Simulation summary

formula  space group  case  method  remark  result  measured
C₄F₁₂P₂  P1̄, #2  -  r2SCAN+D3(BJ)  -  mass density 2.327 g cm⁻³; average nearest-neighbour interatomic distance 1.402 angstrom; smallest first-neighbour distance of phosphorus 1.906 angstrom; longest P bond length in the first coordination shell 1.915 angstrom  -
LaNaOTe  P4/nmm  -  DFT-r2SCAN  -  mass density 5.283 g cm⁻³; average nearest-neighbour interatomic distance 2.728 angstrom; lattice constant a 4.320 angstrom; c lattice constant 10.29 angstrom; average Te-site bond length (4 nearest neighbors) 3.028 angstrom  -
BeGeSb₂  I4̄2d, #122  -  DFT-r2SCAN  -  mass density 5.300 g cm⁻³; average nearest-neighbour interatomic distance 2.502 angstrom; lattice constant a 5.875 angstrom; c lattice constant 11.80 angstrom; average Sb-site bond length (4 nearest neighbors) 2.552 angstrom  -
InHf₄N₄  I4/m, #87  -  DFT-r2SCAN  -  mass density 11.47 g cm⁻³; average nearest-neighbour interatomic distance 2.239 angstrom; lattice constant a 7.609 angstrom; c lattice constant 4.426 angstrom; average In-site bond length (4 nearest neighbors) 2.909 angstrom  -
Sc2AuZn  P4/mmm  -  DFT-r2SCAN  -  mass density 7.747 g cm⁻³; average nearest-neighbour interatomic distance 2.905 angstrom; lattice constant a 4.720 angstrom; c lattice constant 3.389 angstrom; average Sc-site bond length (7 nearest neighbors) 2.905 angstrom  -
Mn₂Fe₂In₃Ga  Fmmm, #69  -  DFT-PBEsol  not the ground state  mass density 8.645 g cm⁻³; average nearest-neighbour interatomic distance 2.769 angstrom; lattice constant a 7.775 angstrom; b-axis lattice constant 7.890 angstrom; c lattice constant 7.963 angstrom; mean separation ⟨d⟩ between gallium and its 12 closest neighbors 2.785 angstrom  -
BaCaBiF  P4/nmm, #129  -  DFT-HSE06  -  mass density 5.463 g cm⁻³; average nearest-neighbour interatomic distance 2.956 angstrom; lattice constant a 4.989 angstrom; c lattice constant 9.901 angstrom; average Bi-site bond length (4 nearest neighbors) 3.181 angstrom  -
YNi  Pm3̄m, #221  -  DFT-r2SCAN  -  mass density 6.420 g cm⁻³; average nearest-neighbour interatomic distance 2.916 angstrom; lattice constant a 3.367 angstrom; average Ni-site bond length (8 nearest neighbors) 2.916 angstrom  -
SrCaMo₂O₈  I4̄, #82  -  DFT-r2SCAN  -  mass density 4.490 g cm⁻³; average nearest-neighbour interatomic distance 1.898 angstrom; lattice constant a 5.323 angstrom; c lattice constant 11.68 angstrom; mean separation ⟨d⟩ between strontium and its 8 closest neighbors 2.559 angstrom; mean separation ⟨d⟩ between calcium and its 8 closest neighbors 2.497 angstrom  -
MgZn₄O₅  I4/m, #87  -  DFT-r2SCAN  -  mass density 6.304 g cm⁻³; average nearest-neighbour interatomic distance 2.115 angstrom; lattice constant a 6.732 angstrom; c lattice constant 4.253 angstrom; average Zn-site bond length (6 nearest neighbors) 2.132 angstrom  -
RhCu  P4/nmm  -  DFT-r2SCAN  -  mass density 10.88 g cm⁻³; average nearest-neighbour interatomic distance 2.555 angstrom; lattice constant a 2.687 angstrom; c lattice constant 7.039 angstrom; average Rh-site bond length (13 nearest neighbors) 2.706 angstrom  -
Zn₃Zr₂TiN₆  P31m, #157  -  DFT-r2SCAN  -  mass density 6.006 g cm⁻³; average nearest-neighbour interatomic distance 2.012 angstrom; lattice constant a 5.569 angstrom; c lattice constant 5.254 angstrom; mean separation ⟨d⟩ between zirconium and its 6 closest neighbors 2.213 angstrom; mean separation ⟨d⟩ between titanium and its 6 closest neighbors 2.154 angstrom  -
V₆RhSi  Pm3̄, #200  -  DFT-r2SCAN  -  mass density 6.904 g cm⁻³; average nearest-neighbour interatomic distance 2.417 angstrom; lattice constant a 4.718 angstrom; average Rh-site bond length (12 nearest neighbors) 2.641 angstrom  -
Ta₂Nb₃Ge  R3̄m, #166  -  DFT-r2SCAN  -  mass density 11.10 g cm⁻³; average nearest-neighbour interatomic distance 2.799 angstrom; lattice constant a 5.280 angstrom; c lattice constant 13.26 angstrom; average Nb-site bond length (6 nearest neighbors) 2.655 angstrom  -
RbAgZnO₂  I4mm, #107  -  DFT-HSE06  -  mass density 5.002 g cm⁻³; average nearest-neighbour interatomic distance 2.101 angstrom; lattice constant a 3.558 angstrom; c lattice constant 15.25 angstrom; average Ag-site bond length (5 nearest neighbors) 2.631 angstrom  -
BaSr₂Cu  P4mm, #99  -  DFT-r2SCAN  -  mass density 3.725 g cm⁻³; average nearest-neighbour interatomic distance 3.498 angstrom; lattice constant a 3.977 angstrom; c lattice constant 10.60 angstrom; average Cu-site bond length (8 nearest neighbors) 3.357 angstrom  -
Cu₂VTe₂S₂  Cmm2, #35  -  r2SCAN+D3(BJ)  -  mass density 4.996 g cm⁻³; average nearest-neighbour interatomic distance 2.290 angstrom; lattice constant a 7.248 angstrom; b-axis lattice constant 8.189 angstrom; c lattice constant 5.570 angstrom; mean separation ⟨d⟩ between sulfur and its 3 closest neighbors 2.223 angstrom  -
HfRuRhAl  F4̄3m, #216  -  DFT-r2SCAN  -  mass density 11.27 g cm⁻³; average nearest-neighbour interatomic distance 2.696 angstrom; lattice constant a 6.226 angstrom; average Rh-site bond length (8 nearest neighbors) 2.696 angstrom  -
SrCa3Ag6In2  Pm  -  DFT-r2SCAN  -  mass density 6.087 g cm⁻³; average nearest-neighbour interatomic distance 2.918 angstrom; lattice constant a 7.514 angstrom; b-axis lattice constant 4.728 angstrom; c lattice constant 8.353 angstrom; β (conventional cell) 94.28 °  -
VW  P2₁/m, #11  -  DFT-r2SCAN  -  mass density 13.37 g cm⁻³; average nearest-neighbour interatomic distance 2.593 angstrom; lattice constant a 2.716 angstrom; b-axis lattice constant 4.338 angstrom; c lattice constant 5.036 angstrom; β (conventional cell) 100.7 °  -
InGeI₂Br  Cm, #8  -  DFT-r2SCAN  -  mass density 4.699 g cm⁻³; average nearest-neighbour interatomic distance 2.888 angstrom; lattice constant a 14.70 angstrom; b-axis lattice constant 4.337 angstrom; c lattice constant 11.93 angstrom; β (conventional cell) 104.3 °  -
In₃Al₂N₃P₂  R3m, #160  -  DFT-r2SCAN  -  mass density 4.878 g cm⁻³; average nearest-neighbour interatomic distance 2.091 angstrom; lattice constant a 3.619 angstrom; c lattice constant 45.22 angstrom; average In-site bond length (first coordination sphere) 2.196 angstrom  -
Ba₂CaS₃  P3̄m1, #164  -  DFT-r2SCAN  -  mass density 3.842 g cm⁻³; average nearest-neighbour interatomic distance 3.062 angstrom; lattice constant a 4.364 angstrom; c lattice constant 10.77 angstrom; average S-site bond length (6 nearest neighbors) 3.097 angstrom  -
Mg₂Cd₃ZnSe₆  P4̄m2, #115  -  DFT-r2SCAN  -  mass density 4.761 g cm⁻³; average nearest-neighbour interatomic distance 2.570 angstrom; lattice constant a 4.232 angstrom; c lattice constant 18.01 angstrom; average Se-site bond length (4 nearest neighbors) 2.596 angstrom  -
LiFe₂Si  Fm3̄m, #225  -  DFT-PBEsol  -  mass density 5.921 g cm⁻³; average nearest-neighbour interatomic distance 2.373 angstrom; lattice constant a 5.480 angstrom; average Fe-site bond length (8 nearest neighbors) 2.373 angstrom  -
InGa₃P₂Sb₂  P3m1, #156  -  DFT-r2SCAN  -  mass density 5.053 g cm⁻³; average nearest-neighbour interatomic distance 2.510 angstrom; lattice constant a 4.168 angstrom; c lattice constant 13.75 angstrom; average Ga-site bond length (4 nearest neighbors) 2.563 angstrom  -
SrCa₃O₄  Pm3̄m, #221  biaxially strained by +1% in the (001) plane  DFT-r2SCAN  -  mass density 3.778 g cm⁻³; average nearest-neighbour interatomic distance 2.438 angstrom; smallest first-neighbour distance of strontium 2.438 angstrom; longest Sr bond length in the first coordination shell 2.475 angstrom; lattice strain perpendicular to the (001) planes -0.512 %  -
WTi₅  C2/m, #12  -  DFT-r2SCAN  -  mass density 6.935 g cm⁻³; average nearest-neighbour interatomic distance 2.655 angstrom; lattice constant a 9.721 angstrom; b-axis lattice constant 4.530 angstrom; c lattice constant 5.605 angstrom; β (conventional cell) 124.8 °  -
ScCuS2  R-3m  -  DFT-HSE06  -  mass density 3.260 g cm⁻³; average nearest-neighbour interatomic distance 2.254 angstrom; lattice constant a 3.806 angstrom; c lattice constant 21.03 angstrom; average S-site bond length (first coordination sphere) 2.144 angstrom  -
BaWF6  R-3m  -  DFT-r2SCAN  doubtful: a missing or small moment may come from starting with too little spin, or none  mass density 6.075 g cm⁻³; lattice constant a 7.731 angstrom; c lattice constant 6.894 angstrom  -
bismuth sulfide bromide  P1̄, #2  -  r2SCAN+D3(BJ)  -  mass density 6.315 g cm⁻³; average nearest-neighbour interatomic distance 2.766 angstrom; mean separation ⟨d⟩ between bismuth and its 5 closest neighbors 2.836 angstrom  BiSBr (Pnma): density 6.83 g/cm³ (298 K, X-ray)
La₂W₄Si₃GeC₂  I4mm, #107  -  DFT-r2SCAN  -  mass density 10.00 g cm⁻³; average nearest-neighbour interatomic distance 2.338 angstrom; lattice constant a 5.986 angstrom; c lattice constant 11.07 angstrom; mean separation ⟨d⟩ between silicon and its 5 closest neighbors 2.570 angstrom; mean separation ⟨d⟩ between germanium and its 5 closest neighbors 2.626 angstrom  -